Simulation summary

SrPdRuGe2 in I-4m2 by r2SCAN meta-GGA => DOS within ~0.4 eV of EF 0.370 states/eV per atom
IrO2 in Pa-3, Pd substituting for Ir, 1 in 16 by HSE06 hybrid DFT => substitution energy 1.32 eV
B6CaW2 in Immm, Ca_W^{0} center, supercell of 27 atoms by HISS => DOS within ~0.4 eV of EF 0.179 states/eV per atom
Mg2NbPd3 in P4/mmm, (101) surface, 11.3 Å film by HSE06 hybrid DFT => E_vac − EF 3.93 eV
Al5GaTe6 in Cm by r2SCAN+D3(BJ) => theoretical density 4.307 g cm⁻³, mean nearest-neighbour distance 2.590 Å, a-axis lattice constant 7.086 Å, lattice parameter b 12.27 Å, length of lattice vector c 8.921 Å, conventional unit cell angle β 105.4 °
CaHfS3 in Pnma, Bi substituting for Hf, 1 in 8 by r2SCAN+SOC => calculated width of the largest electronic gap close to EF 1.665 eV, calculated highest occupied to lowest unoccupied eigenvalue gap 0.000 eV
IrLaNi2(11-20) in R3m, 8.4 Å thick by PBEsol+DMFT => long-time d-shell moment in the paramagnet (maximum over sites) 0.312 μB, maximum instantaneous local moment of a d shell 1.053 μB, effective mass enhancement 1.508
BeHgS4Zn2 in R3m by MACE-MPA-0 (machine-learned potential) => ΔEf -0.63 eV per atom
BiGaZr6 in Pm-3, Sc_Zr center, 1 in every 24 substituted by r2SCAN meta-GGA => a-axis lattice constant 5.601 Å, mean dopant-site bond length (CN = 14) 3.268 Å, relative change in mean atomic volume 0.072 %
FeNbS5 in P2_1/m, atomically thin sheet, 1-layer by rVV10 => DOS within ~0.2 eV of EF 0.440 states/eV per atom, DOS spin polarization near EF -60.29 %, maximum spin magnetic moment on a single atom 1.433 μB
RhPoBr in C2/m, sheet, 1 layer by r2SCAN+rVV10 (remark: doubtful: it includes the strain energy of another functional's geometry) => ΔEf -0.44 eV per atom
CsF6HgSc in P312 by DFT (PBEsol) => K0 26 GPa
C2N5Zr7 in C2/m, H_i^{0} center, 42-atom simulation cell, with respect to the elemental phases by DFT (PBEsol) => E_f 0.94 eV
Rb2CrH5 in P4/mmm, neutral Cr vacancy, 32-atom cell, from the pure elements by r2SCAN meta-GGA (remark: not the ground state) => E_f 1.48 eV
Hf2InN4Zr3 in C2/m by r2SCAN meta-GGA (remark: doubtful) => a-axis lattice constant 13.89 Å, average distance d_avg from Hf to the 3 nearest atoms 2.214 Å
CaSe2Sn in P4/mmm by DFT (PBEsol) => c44 16.20 GPa, Poisson's ratio (Hill) 0.271, longitudinal sound speed in the polycrystalline material 4.300 km s⁻¹, S-wave velocity of the polycrystalline material 2.410 km s⁻¹, Debye temperature ΘD from the average sound velocity 269.6 K
InAl3B2P6 in P3m1, Pb substituting for Al (site 1 of 3), 1 in 9 by r2SCAN meta-GGA => substitution energy 3.02 eV
Sc3Sn(111) in Pm-3m, 7.7 Å thick by PET-OMAD-S (machine-learned potential) => specific surface energy 1.19 J/m^2
GaGeLaPd2(100) in P4/nmm, 6.5 Å thick by DFT (PBEsol) => E_vac − EF 3.81 eV
AgAl5Cu2NiRu in Cm by revTPSS => calculated Eg 0.00 eV
CuSeTe(001) in P2_13, 9.4 Å thick by BLYP => DOS within ~0.2 eV of EF 0.713 states/eV per atom
Al7CoIr8 in Cmmm, middle pair by HSE06 hybrid DFT (remark: doubtful: it includes the strain energy of another functional's geometry) => defect pairing energy (negative when pairing is favourable) 0.414 eV
BeSiTe4Tl2(100) in I-42m, 12.5 Å thick by PET-OMat-S (machine-learned potential) => specific surface energy 0.12 J/m^2
hexagonal SnTi3, Ag_Sn center, 8.33% Ag doping by HSE06 hybrid DFT (remark: doubtful: the average over energy may be far from the value at the Fermi level itself, and can even change the other way) => DOS within ~0.4 eV of EF 0.718 states/eV per atom